According to r²SCAN+rVV10, H2 adsorbed on a full inhibitor layer of butanoic acid (bound by nPrCOOH → C4H7O2* + ½ H2; 5.6 per nm²) on clean TiN (100) facet (cell footprint 1.78 nm²) has a difference in cell dipole moment, after minus before adsorption (positive if its positive end points outward) of 0.02 e Å, a ΔΦ_ads of -0.02 eV, a ΔE_ZPE of adsorption of 0.03 eV and an entropy change upon adsorption within the harmonic approximation, T = 250 °C, p = 1 bar of -55 J/(mol K).
According to r²SCAN+rVV10, H2 adsorbed on wurtzite CoO(0001) with 5.7 bridging OH per nm² (a model of cobalt's native oxide), carrying the product of O-H* + Mo(NtBu)2(NMe2)2 → O-Mo(NtBu)2(NMe2)* + HNMe2 (cell footprint 1.40 nm²) (remark: the reference surface relaxed to a lower form) has a difference in cell dipole moment, after minus before adsorption (positive if its positive end points outward) of 0.01 e Å, a ΔE_ZPE of adsorption of 0.04 eV and an entropy change upon adsorption within the harmonic approximation, T = 250 °C, p = 1 bar of -63 J/(mol K).